First-principles data

## [SbCl(OH)5]⁻ in aqueous solution, octahedral, S = 0
ωB97M-V/SMD//B3LYP-D4 with no outer waters results
orbital energy of the HOMO: -10.464 eV
LUMO energy (may be a diffuse state): 0.125 eV
solvation energy from a continuum solvent model: -277.5 kJ mol⁻¹
μ (center-of-mass origin): 4.48 D

## C–N bond scission in CN* to give C* and N* on Rh(111) at a precoverage of 4.0 C/nm², 1.01 nm² of surface per periodic cell
harmonic transition-state theory on r2SCAN+rVV10//rev-vdW-DF2 results
remark: the same calculation in rev-vdW-DF2 missed its lab check on clean surfaces' barriers; the slab's lower magnetic state isn't used
log10 of the reverse rate constant in s⁻¹ at 300 °C, per site at unit coverages: -1.3

## rock salt-type ZnO:Mg (75% of cations), stress-free, Mg36Zn12O48 SQS supercell, one configuration
HSE06 on r2SCAN+rVV10 geometries results
remark: not checked against measurements
valence band offset relative to the wurtzite phase (anion-aligned): 0.65 eV
lowest unoccupied level relative to that of the wurtzite phase, aligned at the anions: 1.17 eV

## reaction AlH2(Me-amd)* → AlH(Me-amd)* + H* on Al-terminated RuAl(100), Me-amd: N,N'-dimethylacetamidinate
rev-vdW-DF2 results
remark: this method puts whole depositions too far uphill
reaction energy for separately adsorbed reactants and products: 0.55 eV

## amorphous SiCN:H with a hydrogen content of 39 at.% (simulation cell Si36N22C28H54), reaction Si-N + H2 → Si-H + H-N of one molecule with one Si-N bond, for a single 1.79 Å bond selected for its low transition-state energy, attacked Si coordinated by 1 N and 3 C, leaving N by 3 Si at 106° and 115° to that bond
rev-vdW-DF2 on r2SCAN+rVV10 geometries results
remark: not checked against measurements; the glass is a bond-switching model
relative energy ΔE of the reactant complex (free gas + empty glass = 0): -0.13 eV

## Pt (Fm-3m, #225), interstitial Cl atom (Cl_i), energetically preferred site, Cl with 4 neighboring Pt
r²SCAN results
remark: run without spin, though r2SCAN would give the crystal moments
minimum Cl-Pt distance: 2.15 Å
Cl offset from the nearest ideal Pt position: 1.71 Å

## a-In–Ga–Zn–O with cation ratio In:Ga:Zn = 1:1:2, O atom (bonded to 1 In, 1 Ga and 2 Zn at 1.88 to 2.31 Å), quenched structure 5, no defects
r2SCAN with semicore states results
remark: such values missed their lab check; a learned potential made the glass; the sign means little, as η is near 1
NQCC C_Q for ¹⁷O: -3.41 MHz

## Pt(CO)(PH3)⁻ + CO channel of dissociative attachment to Pt(CO)2(PH3) in the gas phase
B2GP-PLYP-D3(BJ)//ωB97X-D3(BJ) results
remark: not checked against measurements
thermochemical threshold at 0 K: 0.95 eV